Within PBEsol, AsNbZr (space group I4/mmm, tetragonal) (ε_biax = -0.8% in the (001) plane) is found to have a frequency of the lowest Γ-point optical mode (negative values denote imaginary frequencies) of 114.2 cm^-1.